Computed values

crystal  system  method  remark  result
amorphous In-Ga-Zn oxide (In:Ga:Zn = 2:1:2)  O atom (neighbours Ga at 1.86 Å (which has 5 O), Zn at 2.01 Å (4 O), In at 2.08 Å (5 O)), defect-free, quenched sample 5, 1 eV broadening, energy scale calibrated to ZnO's measured peak  r2SCAN with a full core hole  such values missed their lab check; a learned potential made the glass  O K-edge onset energy (σ = 0.25 Mb) 531.75 eV; O K-edge XAS centroid (528–548 eV) 538.40 eV; energy of the 1st of 3 peaks in the oxygen K-edge X-ray absorption spectrum 533.8 eV; O K-edge photoabsorption peak location (no. 2 of 3) 536.3 eV; O K-edge absorption peak energy (3rd of 3 peaks) 543.2 eV
amorphous In-Ga-Zn-O (In:Ga:Zn = 3:1:1)  O atom (neighbours Zn at 1.87 Å (which has 4 O), Ga at 1.92 Å (6 O), In at 2.03 Å (6 O)), quenched structure 8, no defects, broadening of 1 eV, energy axis shifted so the ZnO peak matches experiment  r2SCAN with a full core hole  such values missed their lab check; a learned potential made the glass  O K-edge onset energy (σ = 0.25 Mb) 531.90 eV; O K-edge XAS centroid (528–548 eV) 538.71 eV; energy of the 1st of 4 peaks in the oxygen K-edge X-ray absorption spectrum 534.1 eV; O K-edge photoabsorption peak location (no. 2 of 4) 537.2 eV; O K-edge absorption peak energy (3rd of 4 peaks) 539.5 eV; energy position of peak 4 of 4 in the O K-edge X-ray absorption near-edge structure 540.9 eV
amorphous Ga-Zn oxide (Ga:Zn = 1:2)  O atom (neighbours Ga at 1.83 Å (which has 4 O), Zn at 1.99 Å (4 O), Zn at 2.12 Å (4 O), Zn at 2.13 Å (5 O)), defect-free, quenched sample 2, 1 eV broadening, energy scale calibrated to ZnO's measured peak  r2SCAN with half a core hole  such values missed their lab check; a learned potential made the glass  O K-edge onset energy (σ = 0.25 Mb) 532.08 eV; O K-edge XAS centroid (528–548 eV) 539.03 eV; energy of the 1st of 3 peaks in the oxygen K-edge X-ray absorption spectrum 534.1 eV; O K-edge photoabsorption peak location (no. 2 of 3) 537.6 eV; O K-edge absorption peak energy (3rd of 3 peaks) 542.8 eV
low-density amorphous structure of InGaZnO4 at 5.53 grams per cubic centimetre  O atom (neighbours Zn at 1.96 Å (which has 4 O), Zn at 2.09 Å (4 O), In at 2.11 Å (5 O), In at 2.30 Å (5 O)), quenched structure 7, no defects, broadening of 1 eV, energy axis shifted so the ZnO peak matches experiment  r2SCAN with half a core hole  such values missed their lab check; a learned potential made the glass  O K-edge onset energy (σ = 0.25 Mb) 531.60 eV; O K-edge XAS centroid (528–548 eV) 538.25 eV; energy of the 1st of 2 peaks in the oxygen K-edge X-ray absorption spectrum 534.1 eV; O K-edge photoabsorption peak location (no. 2 of 2) 537.4 eV
amorphous In-Ga-Zn-O (In:Ga:Zn = 10:1:1)  O atom (neighbours In at 2.07 Å (which has 5 O), In at 2.18 Å (6 O), In at 2.18 Å (6 O); 1.93 Å from the defect) at an O vacancy (charge +2; the missing O was bonded to 4 In; nearest metals In at 2.1 Å, In at 2.2 Å, In at 2.5 Å, In at 2.7 Å and In at 3.0 Å), spectral broadening 1 eV, measured ZnO peak used as the energy calibration standard  LAK with a full core hole on r2SCAN geometries  such values missed their lab check; a learned potential made the glass; includes a lasting rearrangement of the glass  O K-edge onset energy (σ = 0.25 Mb) 531.09 eV; O K-edge XAS centroid (528–548 eV) 538.36 eV; energy of the 1st of 4 peaks in the oxygen K-edge X-ray absorption spectrum 532.8 eV; O K-edge photoabsorption peak location (no. 2 of 4) 537.0 eV; O K-edge absorption peak energy (3rd of 4 peaks) 539.9 eV; energy position of peak 4 of 4 in the O K-edge X-ray absorption near-edge structure 544.8 eV
amorphous Ga-Zn mixed oxide with a molar Ga-to-Zn ratio of 5:1  O atom (neighbours Ga at 1.81 Å (which has 4 O), Ga at 1.82 Å (4 O), Zn at 2.07 Å (4 O); 3.41 Å from the defect) at an O vacancy (charge 0; the missing O was bonded to 2 Ga and 1 Zn; nearest metals Ga at 1.2 Å, Ga at 1.6 Å, Zn at 2.5 Å, Ga at 3.1 Å and Ga at 3.3 Å), spectral broadening 1 eV, measured ZnO peak used as the energy calibration standard  LAK with a full core hole on r2SCAN geometries  such values missed their lab check; a learned potential made the glass  O K-edge onset energy (σ = 0.25 Mb) 532.44 eV; O K-edge XAS centroid (528–548 eV) 538.56 eV; O K-edge absorption peak energy (single peak) 534.7 eV
amorphous In-Ga-Zn-O (In:Ga:Zn = 2:1:1)  O atom (neighbours In at 2.05 Å (which has 5 O), In at 2.12 Å (5 O), In at 2.13 Å (6 O)), quenched structure 6, no defects, broadening of 1 eV, energy axis shifted so the ZnO peak matches experiment  LAK with a full core hole on r2SCAN geometries  such values missed their lab check; a learned potential made the glass  O K-edge onset energy (σ = 0.25 Mb) 531.27 eV; O K-edge XAS centroid (528–548 eV) 538.16 eV; energy of the 1st of 4 peaks in the oxygen K-edge X-ray absorption spectrum 532.6 eV; O K-edge photoabsorption peak location (no. 2 of 4) 537.1 eV; O K-edge absorption peak energy (3rd of 4 peaks) 540.3 eV; energy position of peak 4 of 4 in the O K-edge X-ray absorption near-edge structure 544.6 eV
amorphous In-Ga-Zn-O (In:Ga:Zn = 3:2:1)  O atom (neighbours Ga at 2.09 Å (which has 5 O), In at 2.12 Å (5 O), In at 2.13 Å (6 O), In at 2.24 Å (6 O)), quenched structure 4, no defects, broadening of 1 eV, energy axis shifted so the ZnO peak matches experiment  LAK with a full core hole on r2SCAN geometries  such values missed their lab check; a learned potential made the glass  O K-edge onset energy (σ = 0.25 Mb) 531.78 eV; O K-edge XAS centroid (528–548 eV) 538.44 eV; energy of the 1st of 2 peaks in the oxygen K-edge X-ray absorption spectrum 533.5 eV; O K-edge photoabsorption peak location (no. 2 of 2) 539.5 eV